DFT results

AuCuSn2 (space group P3m1), Sb substituting for Sn (site 1 of 8), 1 in 24 / DFT-HSE06 / energy of substitution: 0.20 eV
Sr2Pb (space group Pnma), (001) surface, 15.1 Å film / DFT-r2SCAN / mean nearest-neighbor separation: 3.369 Å / film thickness (nucleus to nucleus): 13.37 Å / shortest interatomic contact: 3.327 Å
Ag3Zn3Al2 (space group C2/m), (010) surface, 9.1 Å film / DFT-HSE06 / vacuum work function: 4.43 eV
C2 Ca1 Rh1 Ru1 (space group No. 119) / PET-OMAD-S (machine-learned potential) / B0: 126 GPa
(11-20) Bi2 O6 Sr1 surface (space group No. 162), 11.2-Å-thick slab / optB88-vdW (remark: doubtful: it includes the strain energy of another functional's geometry) / γ_surf: 1.12 J/m^2
Ca2 I6 Pb1 (space group No. 162), two-dimensional structure, N = 3 layers / DFT (LDA) (remark: doubtful) / electron effective mass: 0.79 m_e
Al5Ge (space group Cmmm), neutral Al-on-Ge antisite, 36-atom cell, Ge-rich / PET-OMAD-S (machine-learned potential) / ΔEf: -0.34 eV
LiSc2RuO6 (space group P21/c), Ca substituting for Sc, 1 in 8 / DFT-PBEsol (remark: not the ground state) / net spin magnetization integrated over the cell: 11 Bohr magnetons / maximum local spin moment: 1.486 Bohr magnetons
CaLaCuTe3 (space group P21/m), (010) surface, 8.6 Å film / HSEsol / calculated bandgap: 2.01 eV
Ba1 C1 F2 Mn1 O3 (space group No. 176), V_Mn⁰ center, 48-atom simulation cell, with respect to the elemental phases / DFT-r2SCAN / ΔEf: 3.35 eV
Cr2 Hf3 Ir2 Ti1 (space group No. 107) / DFT-r2SCAN (remark: doubtful) / calculated bandgap: 0.00 eV
Li1 Mn3 Pt4 Sn4 (space group No. 215) / DFT-PBEsol / mean atomic volume: 19.2 Å³ per atom
SnSi3 (space group Pmmn), (100) surface, 8.1 Å film, hydrogen-capped / HISS+SOC / calculated bandgap: 2.14 eV
CdHgZn2Te4 (space group Cm) / DFT-HSE06 / calculated bandgap: 1.23 eV
F2 Mg1 Mn1 O8 P2 V1 (space group No. 2) / SOGGA / maximum local spin moment: 4.018 Bohr magnetons
Fe1 Ir1 Rh1 Sc1 (space group No. 216) / DFT-PBEsol / min. optical phonon freq. at Γ (imag. as negative): 153.3 cm⁻¹